tetragonal V₃B₂ [P4/mbm]
functional: r²SCAN + Boltzmann transport
remark: this method missed its lab check
λa at 295 K, electron mean free path from (ρλ)_a/ρph,a: 14.2 nm
EMFP at 295 K, ∥ c (ρλ product / phonon-limited resistivity): 14.7 nm
λe along a (current-weighted, T = 295 K): 15.8 nm
current-weighted average electronic mean free path in the c direction at 295 K: 15.9 nm

hcp Re [P63/mmc]
functional: r²SCAN + spin-orbit coupling + Boltzmann transport
remark: the phonons aren't converged; the lattice has imaginary phonons at 295 K in one or more functionals
λa at 295 K, electron mean free path from (ρλ)_a/ρph,a: 4.95 nm
EMFP at 295 K, ∥ c (ρλ product / phonon-limited resistivity): 5.15 nm
λe along a (current-weighted, T = 295 K): 5.58 nm
current-weighted average electronic mean free path in the c direction at 295 K: 6.28 nm

cubic PtCu₃ [Pm3̄m]
functional: r²SCAN + spin-orbit coupling + Boltzmann transport
remark: the same calculation in r2SCAN missed its lab check
electron mean free path λ at 295 K, from the ρλ product and the phonon-limited resistivity: 21.9 nm
current-weighted electron mean free path at 295 K: 25.4 nm

cubic LiRhGa₂ [Fm3̄m]
functional: RPBE + Boltzmann transport
remark: the same calculation in r2SCAN missed its lab check
electron mean free path λ at 295 K, from the ρλ product and the phonon-limited resistivity: 3.79 nm
current-weighted electron mean free path at 295 K: 4.07 nm

orthorhombic V₃PN [Cmcm]
functional: r²SCAN + Boltzmann transport
remark: this method missed its lab check; the mean free path is too short for Boltzmann transport to be reliable
λa at 295 K, electron mean free path from (ρλ)_a/ρph,a: 1.65 nm
phonon-limited electron mean free path at 295 K along the b axis, calculated as ρλ divided by the phonon-limited resistivity: 1.90 nm
EMFP at 295 K, ∥ c (ρλ product / phonon-limited resistivity): 1.94 nm
λe along a (current-weighted, T = 295 K): 2.02 nm
b-axis electron mean free path at 295 K (current-weighted average): 2.10 nm
current-weighted average electronic mean free path in the c direction at 295 K: 2.16 nm

ScRh3 [Pm-3m]
functional: RPBE + Boltzmann transport
remark: the same calculation in r2SCAN missed its lab check
electron mean free path λ at 295 K, from the ρλ product and the phonon-limited resistivity: 4.69 nm
current-weighted electron mean free path at 295 K: 5.97 nm

β-LiPb
functional: PBEsol + Boltzmann transport
remark: the same calculation in r2SCAN missed its lab check; the phonons aren't converged; the lattice has imaginary phonons at 295 K in one or more functionals
electron mean free path λ at 295 K, from the ρλ product and the phonon-limited resistivity: 6.55 nm
current-weighted electron mean free path at 295 K: 6.85 nm

CsCl-type ScRu
functional: RPBE + Boltzmann transport
remark: the same calculation in r2SCAN missed its lab check
electron mean free path λ at 295 K, from the ρλ product and the phonon-limited resistivity: 7.52 nm
current-weighted electron mean free path at 295 K: 9.03 nm

LuOs2Si2 [I4/mmm]
functional: PBEsol + Boltzmann transport
remark: the same calculation in r2SCAN missed its lab check
λa at 295 K, electron mean free path from (ρλ)_a/ρph,a: 6.88 nm
EMFP at 295 K, ∥ c (ρλ product / phonon-limited resistivity): 6.29 nm
λe along a (current-weighted, T = 295 K): 7.47 nm
current-weighted average electronic mean free path in the c direction at 295 K: 6.60 nm

cubic titanium carbide
functional: PBEsol + Boltzmann transport
remark: the same calculation in r2SCAN missed its lab check
electron mean free path λ at 295 K, from the ρλ product and the phonon-limited resistivity: 19.3 nm
current-weighted electron mean free path at 295 K: 22.6 nm

phi-AgIn₂
functional: r²SCAN + spin-orbit coupling + Boltzmann transport
remark: the same calculation in r2SCAN missed its lab check
λa at 295 K, electron mean free path from (ρλ)_a/ρph,a: 7.31 nm
EMFP at 295 K, ∥ c (ρλ product / phonon-limited resistivity): 6.77 nm
λe along a (current-weighted, T = 295 K): 8.00 nm
current-weighted average electronic mean free path in the c direction at 295 K: 7.69 nm

trigonal Cu₂Al₃ [P3̄m1]
functional: RPBE + Boltzmann transport
remark: the same calculation in r2SCAN missed its lab check
λa at 295 K, electron mean free path from (ρλ)_a/ρph,a: 14.9 nm
EMFP at 295 K, ∥ c (ρλ product / phonon-limited resistivity): 13.5 nm
λe along a (current-weighted, T = 295 K): 16.2 nm
current-weighted average electronic mean free path in the c direction at 295 K: 15.3 nm

tetragonal MgAl₂ [I4₁/amd]
functional: RPBE + Boltzmann transport
remark: the same calculation in r2SCAN missed its lab check
λa at 295 K, electron mean free path from (ρλ)_a/ρph,a: 11.8 nm
EMFP at 295 K, ∥ c (ρλ product / phonon-limited resistivity): 11.5 nm
λe along a (current-weighted, T = 295 K): 12.4 nm
current-weighted average electronic mean free path in the c direction at 295 K: 12.3 nm

CrB-type calcium monosilicide
functional: r²SCAN + Boltzmann transport
remark: this method missed its lab check
λa at 295 K, electron mean free path from (ρλ)_a/ρph,a: 7.87 nm
phonon-limited electron mean free path at 295 K along the b axis, calculated as ρλ divided by the phonon-limited resistivity: 8.04 nm
EMFP at 295 K, ∥ c (ρλ product / phonon-limited resistivity): 9.26 nm
λe along a (current-weighted, T = 295 K): 8.95 nm
b-axis electron mean free path at 295 K (current-weighted average): 9.61 nm
current-weighted average electronic mean free path in the c direction at 295 K: 10.5 nm

half-Heusler MgPtSb
functional: r²SCAN + Boltzmann transport
remark: this method missed its lab check
electron mean free path λ at 295 K, from the ρλ product and the phonon-limited resistivity: 9.91 nm
current-weighted electron mean free path at 295 K: 10.5 nm

hexagonal LuNi₄B [P6/mmm]
functional: PBEsol + Boltzmann transport
remark: the same calculation in r2SCAN missed its lab check
λa at 295 K, electron mean free path from (ρλ)_a/ρph,a: 8.32 nm
EMFP at 295 K, ∥ c (ρλ product / phonon-limited resistivity): 9.01 nm
λe along a (current-weighted, T = 295 K): 9.74 nm
current-weighted average electronic mean free path in the c direction at 295 K: 9.77 nm

rocksalt niobium carbide [Fm3̄m]
functional: r²SCAN + Boltzmann transport
remark: this method missed its lab check; the mean free path is too short for Boltzmann transport to be reliable
electron mean free path λ at 295 K, from the ρλ product and the phonon-limited resistivity: 2.92 nm
current-weighted electron mean free path at 295 K: 3.05 nm

NbS [P-6m2]
functional: RPBE + Boltzmann transport
remark: the same calculation in r2SCAN missed its lab check
λa at 295 K, electron mean free path from (ρλ)_a/ρph,a: 3.83 nm
EMFP at 295 K, ∥ c (ρλ product / phonon-limited resistivity): 4.44 nm
λe along a (current-weighted, T = 295 K): 4.06 nm
current-weighted average electronic mean free path in the c direction at 295 K: 4.67 nm

tetragonal dinickel boride [I4/mcm]
functional: r²SCAN + Boltzmann transport
remark: this method missed its lab check
λa at 295 K, electron mean free path from (ρλ)_a/ρph,a: 9.73 nm
EMFP at 295 K, ∥ c (ρλ product / phonon-limited resistivity): 9.67 nm
λe along a (current-weighted, T = 295 K): 11.1 nm
current-weighted average electronic mean free path in the c direction at 295 K: 11.2 nm

tetragonal pentatungsten trisilicide
functional: PBEsol + Boltzmann transport
remark: the same calculation in r2SCAN missed its lab check; the mean free path is too short for Boltzmann transport to be reliable
λa at 295 K, electron mean free path from (ρλ)_a/ρph,a: 3.10 nm
EMFP at 295 K, ∥ c (ρλ product / phonon-limited resistivity): 2.97 nm
λe along a (current-weighted, T = 295 K): 3.48 nm
current-weighted average electronic mean free path in the c direction at 295 K: 3.38 nm

cubic Li₂PdGa [F4̄3m]
functional: PBEsol + Boltzmann transport
remark: the same calculation in r2SCAN missed its lab check
electron mean free path λ at 295 K, from the ρλ product and the phonon-limited resistivity: 9.88 nm
current-weighted electron mean free path at 295 K: 10.4 nm

orthorhombic zirconium disilicide [Cmcm]
functional: PBEsol + Boltzmann transport
remark: the same calculation in r2SCAN missed its lab check
λa at 295 K, electron mean free path from (ρλ)_a/ρph,a: 17.0 nm
phonon-limited electron mean free path at 295 K along the b axis, calculated as ρλ divided by the phonon-limited resistivity: 13.2 nm
EMFP at 295 K, ∥ c (ρλ product / phonon-limited resistivity): 16.5 nm
λe along a (current-weighted, T = 295 K): 19.0 nm
b-axis electron mean free path at 295 K (current-weighted average): 14.1 nm
current-weighted average electronic mean free path in the c direction at 295 K: 18.2 nm

CrB-type HfAl [Cmcm]
functional: r²SCAN + Boltzmann transport
remark: this method missed its lab check
λa at 295 K, electron mean free path from (ρλ)_a/ρph,a: 4.81 nm
phonon-limited electron mean free path at 295 K along the b axis, calculated as ρλ divided by the phonon-limited resistivity: 5.21 nm
EMFP at 295 K, ∥ c (ρλ product / phonon-limited resistivity): 5.72 nm
λe along a (current-weighted, T = 295 K): 5.54 nm
b-axis electron mean free path at 295 K (current-weighted average): 5.30 nm
current-weighted average electronic mean free path in the c direction at 295 K: 6.10 nm

orthorhombic scandium digermanide [Cmcm]
functional: RPBE + Boltzmann transport
remark: the same calculation in r2SCAN missed its lab check
λa at 295 K, electron mean free path from (ρλ)_a/ρph,a: 6.48 nm
phonon-limited electron mean free path at 295 K along the b axis, calculated as ρλ divided by the phonon-limited resistivity: 6.10 nm
EMFP at 295 K, ∥ c (ρλ product / phonon-limited resistivity): 6.92 nm
λe along a (current-weighted, T = 295 K): 6.91 nm
b-axis electron mean free path at 295 K (current-weighted average): 6.64 nm
current-weighted average electronic mean free path in the c direction at 295 K: 7.25 nm